crystal & symmetry & case & functional & result \\
\hline
(010) Mg$_2$Zn$_4$S$_3$Te$_3$ surface & Cm & 18.5 Å thick film & PBEsol+D3(BJ) & E$_{vac}$ − E$_{CBM}$ 4.03 eV \\
zinc-blende GeC & F$\bar{4}$3m & - & GFN1-xTB (tight binding) & Hill shear modulus 108.5 GPa; Hill-averaged Young's modulus 265.1 GPa; mixing energy relative to Ge and C in the Fd$\bar{3}$m structure 1050 meV per atom; Poisson's ratio (Voigt–Reuss–Hill average) 0.222; longitudinal sound speed in the polycrystalline material 7.323 km/s; polycrystalline transverse sound velocity 4.379 km/s \\